DFT results

Y2GeSiO7 in Cm, no. 8 by DFT-LDA → conduction-band effective mass 0.47 m₀
Te3MoO12 in R-3, +0.5% biaxial strain in the (0001) plane by optB88-vdW → conduction-band effective mass 0.58 m₀
cesium zinc chloride Cs3ZnCl5 in I4/mcm, no. 140, uniaxial [100] strain of +0.5% by GGA-PBE → conduction-band effective mass 0.42 m₀
Li2CdSnS4 in Pmn21, -1.5% biaxial strain in the (010) plane by GGA-PBEsol → conduction-band effective mass 0.26 m₀
SnO2 (tin dioxide) in P3121, no. 152, biaxially strained by +1% in the (10-10) plane, cell otherwise fixed by r2SCAN+D3(BJ) → conduction-band effective mass 0.33 m₀; vs observed: unstrained SnO2 (rutile, P42/mnm): electron mass 0.24 m_e
zinc tantalum oxide Zn2Ta2O7 in Fd-3m, no. 227 by revPBE → conduction-band effective mass 0.31 m₀
AlB3N2As2 in Pmm2, no. 25, at p = 4 GPa by PBEsol+SOC → conduction-band effective mass 0.42 m₀
Ga4TeSeS2, sheet by r²SCAN → conduction-band effective mass 0.21 m₀
strontium zirconium tin oxide Sr2ZrSnO6 in P4/mmm, no. 123, with the lattice vectors of Ba2ZrSnO6 by DFT-LDA → conduction-band effective mass 0.36 m₀
BeSc2P2S in P-6m2 by GGA-PBEsol → conduction-band effective mass 0.58 m₀
PbNb2O6 in R3 by GGA-PBEsol (remark: doubtful) → conduction-band effective mass 3.89 m₀
SnGe3O8 in C2/m, no. 12 by optB86b-vdW+U → conduction-band effective mass 0.19 m₀
LaYO3 (lanthanum yttrium oxide) in P3m1, no. 156, uniaxial [0001] strain of -1% by GGA-PBEsol (remark: doubtful) → conduction-band effective mass 1.88 m₀
SnZr2GeO8 in Pmm2, no. 25 by GGA-PBEsol → conduction-band effective mass 0.29 m₀
gallium aluminum oxide GaAlO3 in R32, no. 155, (11-20) biaxial strain, ε = -3.6% by GGA-PBEsol → conduction-band effective mass 0.34 m₀
chalcopyrite CuBS2 by GLLB-SC → conduction-band effective mass 0.43 m₀